{"compound": "amorphous InGaZnO4 with a low mass density of 5.24 g cm⁻³", "system": "O atom (bonded to 1 In and 2 Ga; to 2 In, 1 Ga and 1 Zn without the defect; 2.85 Å from the defect) at an O vacancy holding two H (charge +2; as one H on metal and a hydroxyl; the missing O was bonded to 2 In and 2 Zn; nearest metals Zn at 1.9 Å, Zn at 2.0 Å, In at 2.3 Å, In at 2.7 Å and Ga at 3.5 Å)", "method": "HSE06 on r2SCAN geometries", "remark": "such values missed their lab check; a learned potential made the glass", "quadrupole coupling C_Q of ¹⁷O [MHz]": 6.15}